Computed values

## WOF adspecies on the Si termination of tetragonal WSi₂(112)
detailed balance with unit sticking on r2SCAN+rVV10//rev-vdW-DF2 results
remark: the same calculation in rev-vdW-DF2 missed its lab check on binding energies
log10 of the rate constant for desorption in s⁻¹ at 200 °C: -45.6
log10 of the rate constant for desorption in s⁻¹ at 300 °C: -34.4
log10 of the rate constant for desorption in s⁻¹ at 400 °C: -26.6

## Al(CH₃)₂F adsorbed on Al-terminated γ-TiAl(110)
detailed balance with unit sticking on optB88-vdW//rev-vdW-DF2 results
remark: the same calculation in rev-vdW-DF2 missed its lab check on binding energies
log10 of the rate constant for desorption in s⁻¹ at 200 °C: 4.0
log10 of the rate constant for desorption in s⁻¹ at 300 °C: 6.4
log10 of the rate constant for desorption in s⁻¹ at 400 °C: 8.1